Calculated properties

Q: What does DFT-HSE06 give for a substitutional Pt dopant (PtSi) in Si (charge -1, spin 1/2, about C1 symmetry, nucleus: Si with 4 Si at 2.34 to 2.36 Å, 3.86 Å from the atom with the most spin) (remark: not the lowest state that a search found; the ground state is unsure)?
A: The site spin magnetisation (Voronoi-cell integration) is 0.043 electrons, the s-orbital spin population in the atom's PAW sphere is 0.004 electrons, the p contribution to the site's PAW-sphere spin magnetisation is 0.010 electrons and the integrated d spin density inside the atomic PAW sphere is 0.003 electrons.